Calculated properties

Q: What does HSE06@PBE give for SnGe7Se8 [Cm]?
A: The computed minimum direct band gap is 1.351 eV.

In experiments on SnO2 (P42/mnm), the band gap is 3.6 eV (bulk).
Q: What does HSE06@PBE give for anatase-type tin dioxide [I41/amd, tetragonal]?
A: The computed minimum direct band gap is 3.662 eV.